Calculated properties

Crystal  Space group  Theory  Density of electronic states at εF [per eV per atom]
SrMg₇Zn₅  Imm2  r²SCAN  0.30
Y4GaPTe2  P2/m  r2SCAN+rVV10  0.23
Y₂InAs  Cmcm  r2SCAN+rVV10  0.54
AuSbPo  C2/c  r2SCAN+rVV10  0.048
RhPdGa  I4mm  r²SCAN  0.50
Ra₂AmB₆O₁₂  R3̄  r²SCAN  0.046
Au₄In₂Bi₃  C2/m  r2SCAN+rVV10  0.42
Eu₂MgReO₆  P2₁/c  r²SCAN  0.72
V₄Cr₂Ga  R3̄m  r²SCAN  1.20
Ca6Au5Bi  Cmmm  r²SCAN  0.48
In6Ga2Bi  C2/m  r²SCAN  0.41
Sc₃Mg₆Ag  P2₁/m  r²SCAN  0.55
Sr₂LaYSe₄  P2/m  r2SCAN+rVV10  0.40
ScAg₃Zn₈  P3m1  r²SCAN  0.35
Ta₂Ni₂Pt  P4/mbm  r²SCAN  0.58
Ca₃Pd  Cmcm  r²SCAN  0.54